Crystal	Case	Functional	Remark	log10 of the rate constant from the adsorbed state in s⁻¹ at 250 °C
Ru (0001), bare	reaction [C4H9S]* + Ta(NMe2)5 → NMe2* + [C4H9S]Ta(NMe2)4 (Ta(NMe2)5 = pentakis(dimethylamido)tantalum) at a full inhibitor layer of butanethiol (bound by BuSH → C4H9S* + ½ H2; 5.7 per nm²), less one molecule per cell,, 1.57 nm² supercell, gas pressure 10 Pa	transition-state theory on rev-vdW-DF2//r²SCAN+rVV10	not checked against measurements; a structure isn't fully relaxed; an inhibitor lifts off the surface, over an unknown barrier; from a constrained structure, not a true saddle; with estimated vibrations	-52.8